First-principles data

According to PBE, a sheet of InSbS3 (on the lattice of InSbSe3) (remark: doubtful) has an electron affinity of 5.3 eV. At the PBE level, tetragonal lanthanum niobate [P-4m2, No. 115] shows a hole mass (harmonic mean over directions) of 4.127 m_e. At the PET-OMat-S (machine-learned potential) level, tetragonal C3 Ge1 Sn4 [P-4m2, No. 115] shows a volume of 19 Å³ per atom. At the RPBE level, B2 AuZn (remark: doubtful) shows a mean Fermi velocity of 15.19 10⁵ m/s. At the HSE06 level, an atomically thin sheet of GST124 (remark: doubtful: the step to a band edge, which was taken from another method's bands, may not hold here) shows a calculated band gap of 0.6 eV. According to PET-OMAD-S (machine-learned potential), tetragonal scandium phosphate [I-4, No. 82] (remark: without LO-TO splitting) has a highest zone-center phonon of 1064 cm⁻¹. At the LDA level, cubic Ni1 Pt1 Si1 [F-43m, No. 216] shows a formation energy of -0.2 eV per atom. At the PBE+D3 level, an atomically thin sheet of ordered As2S1.5Se1.5 (at the lattice parameters of Sb4S3Se3) (remark: doubtful) shows an electron affinity of 5.2 eV. According to HSEsol, Cu2O [Pn-3m] has a calculated band gap of 2.0 eV. When it is measured, the band gap is 2.1 eV (cuprite). At the HSE06 level, rhombohedral C2 Si1 Ti1 [R3m, No. 160] (at the lattice parameters of ZrSiC2) shows a calculated smallest direct gap of 2.097 eV. According to PBEsol, TiSiN2O [Cm] has a volume of 13 Å³ per atom. At the r²SCAN level, rocksalt scandium arsenide [Fm-3m, No. 225] (remark: without LO-TO splitting) shows a highest zone-center phonon of 232 cm⁻¹. According to PBEsol, hexagonal B4 Nb1 Zr1 [P6/mmm, No. 191] has a formation energy of -0.9 eV per atom. At the PET-OMat-S (machine-learned potential) level, L12 Pt3Ag [Pm-3m] (+1.5% biaxial strain in the (110) plane, other dimensions held) (remark: without LO-TO splitting) shows a highest zone-center phonon of 178 cm⁻¹. At the PET-OMAD-S (machine-learned potential) level, orthorhombic ordered In0.75Al0.25As0.25Sb0.75 [Pmm2, No. 25] shows a lowest optical phonon at the zone centre (negative if imaginary) of 39.44 cm⁻¹. At the r²SCAN level, B11 TiCu shows a lattice constant a of 3.104 Å, a lattice constant c of 5.874 Å, a density of 6.537 g/cm³ and a mean distance to the nearest neighbour of 2.583 Å. Measurements on it find a = 3.13, c = 5.91 Å (γ, tetragonal, X-ray powder diffraction). Measurements on TiCu (amorphous) find a density of 6.25 g/cm³.